crystal & symmetry & case & theory & remark & result \\
\hline
solid Mg2(C8H11N2)2(tBu)2 (C8H11N2 has SMILES CC(C)N=Cc1ccc[n-]1) & - & molecular crystal, space group P-1, 1 formula unit per primitive cell & rev-vdW-DF2 & - & crystal density 1.132 g/cm^3; wavenumber of the softest optical mode at Γ 45 cm⁻¹ \\
Re & P6$_3$/mmc, #194 & vacancy-mediated migration of Sn, on Re's site, paired with a vacancy of Re & PBEsol on r2SCAN geometries & not checked against measurements & barrier to migration parallel to the (001) plane 2.03 eV; upper limit on the migration energy for diffusion in all three dimensions 2.09 eV; energy of the highest solute–vacancy exchange transition state above the lowest-energy solute–vacancy pair 1.07 eV; binding energy of the solute–vacancy pair (positive values mean binding) 0.58 eV \\
Mo(acac)3* → Mo(acac)2* + acac* step on molybdenum (110) bearing 8.0 adsorbed CO per nm² & - & 1.75 nm² cell, acac: acetylacetonate & rev-vdW-DF2 & this method missed its lab check on clean surfaces' barriers; a lower path may have been missed & energy barrier for the surface reaction from the adsorbed initial state 0.46 eV \\
orthorhombic Sb2Se3 & Pnma & interstitial Cr & r2SCAN+rVV10 with HSE06 band edges & a lower state may be missing; less sure for a partly filled d or f shell & (+2/+3) charge transition level above the VBM 0.85 eV; (+2/+3) charge transition level below the CBM 0.56 eV; (−1/+2) charge transition level above the VBM 1.03 eV; (−1/+2) charge transition level below the CBM 0.39 eV \\
β-Si3N4(0001) with 6.0 NH2 and 6.0 NH per nm² & - & Co atom (in a molecule with no bond to the surface; bonded to 5 C and Co; one of 2 alike) of intact adsorbed dicobalt hexacarbonyl tert-butylacetylene, coverage 0.67 per nm² & r2SCAN ΔSCF on r2SCAN+rVV10 geometries & not checked against measurements; less sure for a transition metal in a compound & initial-state part of the Co 2p3/2 shift (relative to Co bonded to 5 C and Co in gaseous CCTBA) -0.22 eV \\
AlN & - & Ca-Ge pair (Ca$_\text{Al}$–Ge$_\text{Al}$), charge +1, spin 1/2, about C1 symmetry, nucleus: N with 3 Al at 1.90 to 1.94 Å and 1 Ca at 2.21 Å, with the most spin & HSE & - & a$_{iso}$(¹⁴N) 24.0 MHz; ¹⁴N anisotropic hyperfine constant b (A∥ = a + 2b) 36.1 MHz; ¹⁴N NQCC 5.16 MHz; EFG asymmetry parameter η 0.02; Voronoi atomic spin population ρ 0.760 electrons; s-projected spin magnetization within the atom's PAW sphere 0.018 electrons \\
Si$_2$N$_2$O & - & Si recoil, sinoite structure, axes c < b < a, bonded to 3 N and 1 O, 200-atom cell at 0 K, kicked about 3° off [001], 12° from pointing at a bonded neighbour, on a line that passes 0.2 Å from the Si atom 4.8 Å ahead, one trajectory after a recoil of 22.6 eV & r2SCAN molecular dynamics & - & final N$_{vac}$(N) 1; final N$_{vac}$(O) 0.00; final N$_{vac}$(Si) 0.00; total number of atoms left in interstitial, off-lattice or antisite positions 1; number of replacement atoms (excluding antisites) 1; distance between the initial and final positions of the primary knock-on atom (PKA) 0.2 Å \\
4H-SiC & - & As-Ge pair (As$_\text{Si}$–Ge$_\text{Si}$), 4H polytype, charge +1, on the Si site with 4 C at 1.88 to 1.89 Å and the Si site with 4 C at 1.89 to 1.90 Å, atom: Ge with 4 C at 1.95 to 1.98 Å, part of the defect & r2SCAN ΔSCF & such values missed their lab check & Ge 2p core-level binding energy shift relative to substitutional Ge on the Si site in charge state 0 0.44 eV; Ge 2p initial-state CLS vs. Ge_Si (q = 0) 0.44 eV; Ge 2p XPS shift due to final-state effects (referenced to germanium substituting for silicon in the 0 charge state) 0.00 eV \\
α-cristobalite SiO2(101) with 4.9 single silanols per nm² & - & Mo atom (in a molecule with no bond to the surface; bonded to 12 C) of intact adsorbed Mo(C6H6)2, coverage 0.61 per nm² & PBEsol ΔSCF on r2SCAN+rVV10 geometries & not checked against measurements; less sure for a transition metal in a compound & Mo 3d5/2 CLS relative to Mo coordinated to 12 C in an isolated Mo(C$_6$H$_6$)$_2$ molecule 0.14 eV \\
W & Im-3m & ordered alloy with Ir on 1 of 16 W sites, neutral W15Ir cell of symmetry Pm-3m, in tension along [100], other stresses relaxed & r²SCAN & not checked against measurements; earlier instabilities weren't tested & ideal strength in tension (first peak of the true stress vs. strain curve) 25.6 GPa; engineering tensile strain at peak stress 12.5 %; change in ideal tensile strength relative to the pure host -20.8 % \\
amorphous InGaZnO_x (In/Ga/Zn molar ratio 3/2/1) & - & In atom (neighbours O at 2.12, 2.12, 2.14, 2.18 and 2.19 Å; nearest metal In at 3.10 Å; 3.3 Å from the defect) at interstitial H (charge +1; as a hydroxyl; nearest metals In at 2.4 Å, In at 2.6 Å, Ga at 3.0 Å, In at 3.1 Å and In at 3.3 Å) & r2SCAN ΔSCF & not checked against measurements; a learned potential made the glass; without the cell's charged background, about 0.2 eV higher per unit of positive charge & In 3d XPS binding energy shift vs. the mean over In atoms in the defect-free film 0.28 eV \\
low-density a-InGaZnO$_4$ (ρ = 4.75 g/cm³) & - & In atom (with a share of the trapped electrons; neighbours O at 2.11, 2.13 and 2.13 Å; nearest metal Ga at 2.63 Å; 1.46 Å from the defect) at an O vacancy (charge 0; the missing O was bonded to 2 In and 1 Ga; nearest metals In at 1.5 Å, Ga at 1.7 Å, Zn at 2.5 Å, In at 2.7 Å and Ga at 3.0 Å) & LAK ΔSCF on r2SCAN geometries & not checked against measurements; a learned potential made the glass; includes a lasting rearrangement of the glass & In 3d XPS binding energy shift vs. the mean over In atoms in the defect-free film -0.02 eV \\
m-ZrO$_2$ & - & substitutional Ni impurity at the Zr site (Ni$_\text{Zr}$), net spin 2 μB at charge 0 and 1 μB at charge -1 & HISS & the same atoms are lower as another defect; a lower electronic state was found; the host also self-traps holes; such barriers missed their lab check, and real ones can be far lower & hole capture barrier from Marcus theory (initial charge state -1) 0.00 eV \\
SiH$_3$ on Si(111) whose top Si atoms each carry one H & - & coverage 0.87 per nm², reacted: SiH4 (with H from the surface, unbound) & HSE06-D3//r2SCAN+rVV10 & not checked against measurements; other products may be lower & E$_{ads}$ for reactive adsorption from the gas phase (negative if exothermic) -0.84 eV \\
cassiterite (SnO$_2$) & - & substitutional vanadium impurity at the Sn site, net spin 1 μB at charge 0 and 2 μB at charge -1 & HISS & such values missed their lab check & emission bandwidth at 0 K for hole capture by a center of charge -1 0.62 eV \\
the reaction Hf(NH2)Br* → HfBr* + NH2* on Hf/N-terminated HfN(100) & - & - & rev-vdW-DF2 & - & breaking Hf-N bond distance at the TS 3.22 Å; magnitude of the TS imaginary frequency with the slab atoms held fixed 133 cm⁻¹; net adsorbate charge at the transition state from Bader analysis -0.65 e; zero-point energy correction to the forward activation energy -0.01 eV \\
β-Ga$_2$O$_3$ & - & interstitial Si (Si$_\text{i}$), charge +4, no free-carrier scattering, 1e20 defects/cm³ & PBEsol (partly with r2SCAN force constants) + T-matrix and Boltzmann transport & the same calculation in r2SCAN missed its lab check on dopants that give free carriers; the defect's scattering is probably a little low; the longest shear waves are probably too slow; rough, as a distortion around the defect is nearly unstable & mean defect-induced phonon scattering rate at 1 THz 460 ns⁻¹ \\
bare Ge(100), with buckled dimers (p(2×2)) & - & Cl atom (bonded to Ge of the surface) of the adsorbed product of the step ZrCl4 → ZrCl3* + Cl*, coverage 0.78 per nm² & r2SCAN+rVV10 & the product may have lower forms & interatomic distance of the Cl-Ge bond (adsorbate to substrate) 2.19 Å; vertical offset Δz from the highest non-H atom of the pre-adsorption surface 1.5 Å \\
amorphous Ga-Zn mixed oxide with a molar Ga-to-Zn ratio of 1:1 & - & O atom (bonded to 1 Ga and 2 Zn; 3.75 Å from the defect) at interstitial H (charge -1; as a hydroxyl; nearest metals Zn at 2.5 Å, Ga at 2.6 Å, Ga at 2.6 Å, Zn at 2.7 Å and Zn at 2.9 Å) & LAK on r2SCAN geometries & such values missed their lab check; a learned potential made the glass; metals trap two of the electrons & ¹⁷O NMR quadrupolar coupling parameter C_Q 5.56 MHz \\
Ga–As bond cleavage in Ga(OH)$_2$(H$_2$O)-AsH$_2$ (GaAs cluster model) by acetic acid in aqueous solution & - & 3 further explicit waters, etchant at 1 mol/L, a path on which the metal first binds the new group & ωB97M-V/C-PCM//B3LYP-D4 & this method missed its lab check; the metal has fewer neighbors than in many solids, so may react far more easily than its film; the metal may hold too few waters; ωB97M-V's barriers on metals are below measured ones & largest free energy barrier at 25 °C measured from the reactants or any preceding minimum 87.8 kJ/mol; decadic logarithm of the Eyring–Polanyi rate per bond in s⁻¹ at 25 °C with etchant at 1 mol dm⁻³ -2.6 \\
CuI & F-43m, #216 & in tension along [100], other stresses relaxed & r²SCAN & on a k-mesh that may miss the band edges; past the first instability in r2SCAN & computed band gap at 60% tensile strain 0.00 eV; computed band gap at 62.5% tensile strain 0.00 eV; computed band gap at 65% tensile strain 0.00 eV; computed band gap at 67.5% tensile strain 0.00 eV; computed band gap at 70% tensile strain 0.00 eV \\
amorphous InGaZnO_x (In/Ga/Zn molar ratio 2/3/1) & - & O atom (bonded to 1 In, 2 Ga and 1 Zn; 3.59 Å from the defect) at an O vacancy (charge 0; the missing O was bonded to 1 In, 1 Ga and 1 Zn; nearest metals In at 1.8 Å, Ga at 2.0 Å, Zn at 2.2 Å, In at 3.3 Å and In at 3.5 Å) & HSE06 on r2SCAN geometries & such values missed their lab check; a learned potential made the glass; includes a lasting rearrangement of the glass & ¹⁷O NMR quadrupolar coupling parameter C_Q -3.24 MHz \\
diffusion of the pair of substitutional S and a vacancy on Si sites along the coincidence interface of C54 TiSi2(001) with two sheets of graphene & - & matched at 1:4 surface cells, rotated by 0.1°, graphene strained by -2.8% and -3.4%, with a the shortest axis and c the longest & r2SCAN+rVV10 & the same calculation in r2SCAN missed its lab check; an idealized interface & E$_m$ along [110] 2.62 eV; in-plane hopping barrier perpendicular to [110] 2.62 eV; migration barrier along the easiest direction, referenced to bulk 1.71 eV; migration barrier in the easiest direction minus the bulk's, plus the segregation energy -1.32 eV \\
hydroxylated monoclinic HfO$_2$ (-111) facet with 2.3 terminal OH and 2.3 μ-OH groups per nm² & - & N atom (in C12H30N4W; bonded to 2 C and W, and to Hf of the surface; N-C 1.47 Å, N-W 2.14 Å, N-surface Hf 2.43 Å) of reacted W(NtBu)2(NMe2)2 (turned into C12H31N4OW (with OH from the slab, on Hf and O)), coverage 0.57 per nm² & HSE06 ΔSCF on r2SCAN+rVV10 geometries & not checked against measurements; other products may be lower & ΔE$_B$(N 1s) w.r.t. N bonded to 2 C and W in gas-phase W(NtBu)2(NMe2)2 0.08 eV \\